With PET-MAD-S 1.6+D3(BJ) (machine-learned potential), we obtain for monoclinic C2F6S [P21/m, No. 11] (at 4 GPa) (remark: without LO-TO splitting) a maximum zone-center phonon frequency (no LO-TO splitting) of 1818 1/cm.
Calculations on cubic intermetallic MgYAuGa [F-43m, No. 216] (+2% uniaxial strain along [110]) with DFT-HSE06 (remark: without LO-TO splitting) yield a maximum zone-center phonon frequency (no LO-TO splitting) of 215 1/cm.
Calculations on tetragonal GaAl5P6 (gallium aluminum phosphide) [P-4m2, No. 115] with DFT-r2SCAN (remark: without LO-TO splitting) yield a maximum zone-center phonon frequency (no LO-TO splitting) of 491 1/cm.
Calculations on monoclinic Mg2NiN2 (magnesium nickel nitride) [C2/m, No. 12] (+3% biaxial strain in the (001) plane, other dimensions held) with DFT-r2SCAN (remark: without LO-TO splitting) yield a maximum zone-center phonon frequency (no LO-TO splitting) of 725 1/cm.
With DFT-PBEsol, we obtain for orthorhombic HfSn3Zr4N2 (hafnium tin zirconium nitride) [Fmmm, No. 69] (on the lattice of HfTi3Zr4N2) (remark: without LO-TO splitting) a maximum zone-center phonon frequency (no LO-TO splitting) of 675 1/cm.
With DFT-PBEsol, we obtain for monoclinic Sr2N2Cl [C2/c, No. 15] (-3% biaxial strain in the (001) plane, other dimensions held) (remark: without LO-TO splitting) a maximum zone-center phonon frequency (no LO-TO splitting) of 1318 1/cm.
With SevenNet-l3i5 (machine-learned potential), we obtain for CdPb2Se3 [P-3m1] (on the lattice of MgPb2Se3) (remark: without LO-TO splitting) a maximum zone-center phonon frequency (no LO-TO splitting) of 157 1/cm.
With DFT-PBEsol, we obtain for cubic intermetallic TiPdCuIn [F-43m, No. 216] (remark: without LO-TO splitting) a maximum zone-center phonon frequency (no LO-TO splitting) of 203 1/cm.
With DFT-HSE06, we obtain for orthorhombic HfNbN2 (hafnium niobium nitride) [Pmma, No. 51] (remark: without LO-TO splitting) a maximum zone-center phonon frequency (no LO-TO splitting) of 681 1/cm.
Calculations on rhombohedral YScAs2 (yttrium scandium arsenide) [R-3m, No. 166] with DFT-PBEsol (remark: without LO-TO splitting) yield a maximum zone-center phonon frequency (no LO-TO splitting) of 262 1/cm.
Calculations on rhombohedral GeSbSe3 [R-3, No. 148] (+1% uniaxial strain along [1-100], other dimensions held) with r2SCAN+D3(BJ) (remark: without LO-TO splitting) yield a maximum zone-center phonon frequency (no LO-TO splitting) of 322 1/cm.
With PET-OMat-S (machine-learned potential), we obtain for monoclinic intermetallic MgAg2Al2 [C2/m, No. 12] (remark: without LO-TO splitting) a maximum zone-center phonon frequency (no LO-TO splitting) of 338 1/cm.
Calculations on L12 Pd3Sn [Pm-3m, No. 221] (-1.5% biaxial strain in the (111) plane) with SG4 (remark: without LO-TO splitting) yield a maximum zone-center phonon frequency (no LO-TO splitting) of 226 1/cm.
With DFT-PBEsol, we obtain for orthorhombic intermetallic Ru3RhAl4 [Cmmm, No. 65] (remark: without LO-TO splitting) a maximum zone-center phonon frequency (no LO-TO splitting) of 360 1/cm.
With Stillinger-Weber (force field), we obtain for Cd3HgSTe3 [Pm] (at 1.5 GPa) (remark: without LO-TO splitting) a maximum zone-center phonon frequency (no LO-TO splitting) of 348 1/cm.
Calculations on orthorhombic Cu2GeS3 [Imm2, No. 44] with MACE-MPA-0 (machine-learned potential) (remark: without LO-TO splitting) yield a maximum zone-center phonon frequency (no LO-TO splitting) of 353 1/cm.
Calculations on corundum V2O3 (-2% biaxial strain in the (10-10) plane) with MACE-MPA-0 (machine-learned potential) (remark: without LO-TO splitting) yield a maximum zone-center phonon frequency (no LO-TO splitting) of 665 1/cm.
With DFT-PBEsol, we obtain for trigonal In2Se (indium selenide) [P-3m1, No. 164] (remark: without LO-TO splitting) a maximum zone-center phonon frequency (no LO-TO splitting) of 132 1/cm.
With PET-OMAD-S (machine-learned potential), we obtain for rock-salt YN [Fm-3m] (+3% uniaxial strain along [001], other dimensions held) (remark: without LO-TO splitting) a maximum zone-center phonon frequency (no LO-TO splitting) of 247 1/cm.
Calculations on RbKNaSb [F-43m] with DFT-PBEsol (remark: without LO-TO splitting) yield a maximum zone-center phonon frequency (no LO-TO splitting) of 126 1/cm.
Calculations on rhombohedral Ga2Al3Sb5 (gallium aluminum antimonide) [R3m, No. 160] (at 4 GPa) with DFT-r2SCAN (remark: without LO-TO splitting) yield a maximum zone-center phonon frequency (no LO-TO splitting) of 353 1/cm.
Calculations on hexagonal W3MoSe8 (tungsten molybdenum selenide) [P-6m2, No. 187] with rVV10 (remark: without LO-TO splitting) yield a maximum zone-center phonon frequency (no LO-TO splitting) of 330 1/cm.
With DFT-PBEsol, we obtain for cubic LiTiRuSb (lithium titanium ruthenium antimonide) [F-43m, No. 216] (remark: without LO-TO splitting) a maximum zone-center phonon frequency (no LO-TO splitting) of 415 1/cm.
With DFT-PBEsol, we obtain for trigonal SrBiAsO6 [P312, No. 149] (-1.2% biaxial strain in the (0001) plane) (remark: without LO-TO splitting) a maximum zone-center phonon frequency (no LO-TO splitting) of 646 1/cm.
With HSE06+D3, we obtain for PdS2Cl6 [P-1] (at 1 GPa) (remark: without LO-TO splitting) a maximum zone-center phonon frequency (no LO-TO splitting) of 529 1/cm.
With SevenNet-0 (machine-learned potential), we obtain for monoclinic Cs2ThPbSeS3 [Pm, No. 6] (remark: without LO-TO splitting) a maximum zone-center phonon frequency (no LO-TO splitting) of 258 1/cm.
Calculations on tetragonal CaPbCl4 (calcium lead chloride) [P4/mmm, No. 123] with DFT-r2SCAN (remark: without LO-TO splitting) yield a maximum zone-center phonon frequency (no LO-TO splitting) of 221 1/cm.
Calculations on orthorhombic BeHg3S2Se2 [Fmm2, No. 42] (+2% biaxial strain in the (001) plane) with SevenNet-0+D3(BJ) (machine-learned potential) (remark: without LO-TO splitting) yield a maximum zone-center phonon frequency (no LO-TO splitting) of 498 1/cm.
Calculations on CoN [F-43m] (at 3 GPa) with HISS (remark: without LO-TO splitting) yield a maximum zone-center phonon frequency (no LO-TO splitting) of 704 1/cm.
Calculations on monoclinic InAl3AsSb3 [Cm, No. 8] (at 2 GPa) with DFT-PBEsol (remark: without LO-TO splitting) yield a maximum zone-center phonon frequency (no LO-TO splitting) of 362 1/cm.
Calculations on rhombohedral Pb2Hg2S3Se [R-3m, No. 166] with DFT-r2SCAN (remark: without LO-TO splitting) yield a maximum zone-center phonon frequency (no LO-TO splitting) of 220 1/cm.
Calculations on tetragonal intermetallic MgPd2Ga [P4/mmm, No. 123] with PET-OMat-S (machine-learned potential) (remark: without LO-TO splitting) yield a maximum zone-center phonon frequency (no LO-TO splitting) of 273 1/cm.